Simulation summary

PBEsol+DMFT run on Ba2CuO2ClBr (space group I4mm) finished: calculated bandgap energy = 1.6 eV
rev-vdW-DF2 run on C4Cl3CoO4Ge (space group R3), at 1 GPa finished: calculated bandgap energy = 2.9 eV
hybrid DFT (HSE06) run on PbTaNbV2O11 (space group R3m), +1% (0001) biaxial strain finished: calculated bandgap energy = 3.8 eV
vdW-DF-cx run on cubic MoC (space group Fm-3m) finished: calculated bandgap energy = 0.0 eV; vs measured: band gap 0 eV (NaCl type, a metal, no gap)
PBE0 run on As2S3 (space group P-1), -1% (001) biaxial strain finished: calculated bandgap energy = 3.5 eV; vs measured: unstrained As2S3 (amorphous): optical gap 2.34 eV (optical absorption)
SCAN run on NbRu2Zn (space group Fm-3m) finished: calculated bandgap energy = 0.0 eV
hybrid DFT (HSE06) run on Lu3ZrAs4 (space group Cmmm) finished: calculated bandgap energy = 0.0 eV
DFT-PBEsol run on RbScI4O12 (space group C2) finished: calculated bandgap energy = 3.4 eV
hybrid DFT (HSE06) run on Cu2NiSn (space group P4/mmm), -4.5% uniaxial strain along [110] finished: calculated bandgap energy = 0.0 eV
DSH run on BaMg2Si2O7 (space group C2/c), +3% (001) biaxial strain finished: calculated bandgap energy = 8.5 eV
GW (G0W0 from PBE) run on tetragonal perovskite BaTiO3, -1.2% [110] uniaxial strain finished: calculated bandgap energy = 3.4 eV; vs measured: unstrained BaTiO3 (tetragonal, P4mm): band gap 3.2 eV (approximate)
hybrid DFT (HSE06) run on Zr6MnSn2 (space group P-62m), at 2 GPa finished: calculated bandgap energy = 0.0 eV
GW (G0W0 from r²SCAN) run on LaNaSeSO8 (space group P3m1) finished: calculated bandgap energy = 7.6 eV
hybrid DFT (HSE06) run on Al2TeO6 (space group P-31m), +3% (11-20) biaxial strain finished: calculated bandgap energy = 3.3 eV
DD-RSH-CAM run on NaInAsH (space group P6_3mc) finished: calculated bandgap energy = 1.8 eV
sX-LDA run on AgBi2PSe2 (space group I-4m2) finished: calculated bandgap energy = 0.0 eV
hybrid DFT (HSE06) run on Mg3Cd2HgSe6 (space group P3m1) finished: calculated bandgap energy = 1.6 eV
hybrid DFT (HSE06) run on Hf2TiCrN4 (space group Imma) finished: calculated bandgap energy = 0.0 eV
hybrid DFT (HSE06) run on MgTeMoO6 (space group P2_12_12) finished: calculated bandgap energy = 4.2 eV
HSEsol run on Ti4Ir2Si3Ge (space group Amm2) finished: calculated bandgap energy = 0.0 eV
hybrid DFT (HSE06) run on BeHg3S4 (space group P-43m), +2.4% (001) biaxial strain finished: calculated bandgap energy = 1.3 eV
DFT (LDA) run on TiMo2Co (space group Imm2), spins up-up-down-down finished: calculated bandgap energy = 0.0 eV
hybrid DFT (HSE06) run on ScBiO4 (space group Cmmm) finished: calculated bandgap energy = 1.9 eV
vdW-DF-cx run on Pb3Si5C6Ge2 (space group P3m1) finished: calculated bandgap energy = 0.0 eV